DFT results

Calculations on D03 Ni₃Sn with r2SCAN yield a lowest optical phonon at the zone centre (negative if imaginary) of 165.2 cm⁻¹.